Simulation summary

The reaction Si-O + CH3OH → Si-OCH3 + H-O of one molecule with one Si-O bond in OSG (SiCOH) with a Si-CH2-Si to Si-O-Si ratio of 1:3 (Si32C16O48H32 cell) (at one 1.64 Å bond picked for a low product, with the attacked Si bonded to 3 O and 1 C, and the leaving O to 2 Si at an angle of 135° to the bond, with the molecule beside it, before it reacts) was studied in r2SCAN+rVV10 (remark: the glass is a bond-switching model), where its interatomic distance from the attacked Si center to the leaving-group O equals 1.64 Å, its Si(attacked)–O(molecule) distance equals 3.54 Å, its separation between the incoming molecule's O and the transferred H equals 0.97 Å and its leaving O–transferred H separation equals 3.70 Å.
Within optB88-vdW//rev-vdW-DF2, the surface reaction SiCl3I_ads → SiCl3_ads + I_ads on Ti5Si3(0001), Si/Ti termination (remark: not checked against measurements; the program warned about an electronic state) is found to have an energy of reaction with all species adsorbed separately of -2.41 eV.
a single Ru atom adsorbed at the B step edge (triangular microfacet) of Os(0001) was studied in transition-state theory on PBEsol with r2SCAN+rVV10's prefactor (remark: the same calculation in r2SCAN+rVV10 missed its lab check on barriers; functionals disagree on its spin), where its terrace hopping rate per path at 25 °C equals 4.8 s⁻¹, its terrace hopping rate per path at 100 °C equals 1100 s⁻¹, its terrace hopping rate per path at 250 °C equals 580000 s⁻¹ and its terrace hopping rate per path at 400 °C equals 1.8e+07 s⁻¹.
Within LC-ωPBE-D3(BJ)/SMD//B3LYP-D4, the aqueous cleavage of the Hf-N bond of HfF3-NHHf(OH)3 (a cluster model of the oxidised surface of a nitride of Hf) by HF (3 further explicit waters, etchant at 1 mol/L, a path on which the metal first binds the new group) (remark: this method missed its lab check; the change with temperature is unreliable; the metal has fewer neighbors than in many solids, so may react far more easily than its film; the metal may hold too few waters; ωB97M-V's barriers on metals are below measured ones; forms with a further bridge, which can be much lower, were left out) is found to have a log₁₀(k_TST/s⁻¹) per bond (80 °C, [etchant] = 1 M) of 2.0.
CH3NH* → CH3* + NH* on Pt(111) was studied in rev-vdW-DF2, where its breaking C-N bond distance at the TS equals 1.94 Å, its magnitude of the TS imaginary frequency with the slab atoms held fixed equals 557 cm⁻¹, its net adsorbate charge at the transition state from Bader analysis equals -0.20 e and its zero-point energy correction to the forward activation energy equals -0.12 eV.
C on O's site next to Ga on In's site in bixbyite In2O3 (space group Ia-3) (charge +3, spin 1/2, on the In site with 6 O at a mean 2.19 Å, about C1 symmetry, nucleus: In with 5 O at 2.09 to 2.20 Å, with the most spin) was studied in HSE06 (remark: probably depends on the cell's size; the isotropic part lacks core polarization), where its indium-115 isotropic HFC constant equals 813 MHz and its axial component of the ¹¹⁵In hyperfine tensor, (A∥ − a_iso)/2 equals 13.0 MHz.
the cleavage of the B–O bond in the borosilicate glass model cluster B(OH)2-OSi(OH)3 by aqueous HF (with 2 extra explicit water molecules and 1 M etchant, via an associative route) was studied in ωB97M-V/SMD//B3LYP-D4 (remark: this method missed its lab check), where its ΔE_elec of the product complex vs. separated reactants equals -41.9 kJ/mol.
the reaction N2O* → NO* + N* on Mo(110) precovered with 10.7 CO per nm² (1.12 nm² cell) was studied in RPBE//rev-vdW-DF2 (remark: the barrier may be too high, as the path starts above the reactants' lowest state; any barrier to entering the layer is left out), where its transition-state energy referenced to the vapor-phase reactant equals 0.65 eV.